With r²SCAN, we obtain for TaNb$_2$W$_2$ (space group No. 63) a Ta 5d partial density of states at the Fermi level per eV per Ta atom of 0.69, a Nb 4d partial density of states at the Fermi level per eV per Nb atom of 0.74 and a W 5d partial density of states at the Fermi level per eV per W atom of 0.77.

With r²SCAN, we obtain for FeRhS$_4$ (space group No. 14) a Fe 3d partial density of states at the Fermi level per eV per Fe atom of 0.82, a Rh 4d partial density of states at the Fermi level per eV per Rh atom of 0.66 and a S 3p partial density of states at the Fermi level per eV per S atom of 0.25.

Calculations on Sc$_3$Ir$_5$Si$_2$ (space group No. 127) with r²SCAN yield a Sc 3d partial density of states at the Fermi level per eV per Sc atom of 0.20, an Ir 5d partial density of states at the Fermi level per eV per Ir atom of 0.20 and a Si 3p partial density of states at the Fermi level per eV per Si atom of 0.12.

Calculations on Y$_3$Pt$_2$Ge$_3$ (space group No. 63) with r²SCAN yield an Y 4d partial density of states at the Fermi level per eV per Y atom of 0.30, a Pt 5d partial density of states at the Fermi level per eV per Pt atom of 0.14, a Ge 4s partial density of states at the Fermi level per eV per Ge atom of 0.015 and a Ge 4p partial density of states at the Fermi level per eV per Ge atom of 0.18.

Calculations on La$_3$Mg$_3$AuTl$_2$ (space group No. 189) with r²SCAN yield a La 5d partial density of states at the Fermi level per eV per La atom of 1.37, a La 4f partial density of states at the Fermi level per eV per La atom of 0.10, an Au 5d partial density of states at the Fermi level per eV per Au atom of 0.050, a Tl 6s partial density of states at the Fermi level per eV per Tl atom of 0.015 and a Tl 6p partial density of states at the Fermi level per eV per Tl atom of 1.04.

With r²SCAN, we obtain for V3CoRh2 (space group Cmmm) a V 3d partial density of states at the Fermi level per eV per V atom of 1.14, a Co 3d partial density of states at the Fermi level per eV per Co atom of 0.44 and a Rh 4d partial density of states at the Fermi level per eV per Rh atom of 0.39.

With r²SCAN, we obtain for BaYPt2P2 (space group P-3m1) a Ba 5d partial density of states at the Fermi level per eV per Ba atom of 0.093, an Y 4d partial density of states at the Fermi level per eV per Y atom of 0.18, a Pt 5d partial density of states at the Fermi level per eV per Pt atom of 0.17 and a P 3p partial density of states at the Fermi level per eV per P atom of 0.19.

With r²SCAN, we obtain for Hf3Pd2CuAl3 (space group P-62m) a Hf 5d partial density of states at the Fermi level per eV per Hf atom of 0.71, a Pd 4d partial density of states at the Fermi level per eV per Pd atom of 0.21, a Cu 3d partial density of states at the Fermi level per eV per Cu atom of 0.095 and an Al 3p partial density of states at the Fermi level per eV per Al atom of 0.18.

Calculations on Fr2Cu2VTe4 (space group C222) with r²SCAN+rVV10 yield a Cu 3d partial density of states at the Fermi level per eV per Cu atom of 0.11, a V 3d partial density of states at the Fermi level per eV per V atom of 1.34, a Te 5s partial density of states at the Fermi level per eV per Te atom of 0.004 and a Te 5p partial density of states at the Fermi level per eV per Te atom of 0.19.

Calculations on Co$_2$FeAl (space group No. 123) with r²SCAN yield a Co 3d partial density of states at the Fermi level per eV per Co atom of 0.19, a Fe 3d partial density of states at the Fermi level per eV per Fe atom of 0.081 and an Al 3p partial density of states at the Fermi level per eV per Al atom of 0.15.

Calculations on Nb$_2$V$_3$W$_6$ (space group No. 12) with r²SCAN yield a Nb 4d partial density of states at the Fermi level per eV per Nb atom of 0.53, a V 3d partial density of states at the Fermi level per eV per V atom of 0.75 and a W 5d partial density of states at the Fermi level per eV per W atom of 0.32.

With r²SCAN, we obtain for MgCu$_8$In$_3$ (space group No. 156) a Cu 3d partial density of states at the Fermi level per eV per Cu atom of 0.078, an In 5s partial density of states at the Fermi level per eV per In atom of 0.066 and an In 5p partial density of states at the Fermi level per eV per In atom of 0.38.

With r²SCAN, we obtain for Rh$_3$Zn (space group No. 65) a Rh 4d partial density of states at the Fermi level per eV per Rh atom of 1.01 and a Zn 3d partial density of states at the Fermi level per eV per Zn atom of 0.015.

Calculations on MgV$_6$Ge$_6$ (space group No. 191) with r²SCAN yield a V 3d partial density of states at the Fermi level per eV per V atom of 0.74, a Ge 4s partial density of states at the Fermi level per eV per Ge atom of 0.010 and a Ge 4p partial density of states at the Fermi level per eV per Ge atom of 0.099.

Calculations on Au$_2$PuBr$_6$ (space group No. 15) with r²SCAN+rVV10 yield an Au 5d partial density of states at the Fermi level per eV per Au atom of 0.47, a Pu 6d partial density of states at the Fermi level per eV per Pu atom of 0.037, a Pu 5f partial density of states at the Fermi level per eV per Pu atom of 2.62 and a Br 4p partial density of states at the Fermi level per eV per Br atom of 0.15.

With r²SCAN, we obtain for Fe$_2$NiIr$_6$ (space group No. 136) a Fe 3d partial density of states at the Fermi level per eV per Fe atom of 0.57, a Ni 3d partial density of states at the Fermi level per eV per Ni atom of 0.57 and an Ir 5d partial density of states at the Fermi level per eV per Ir atom of 0.80.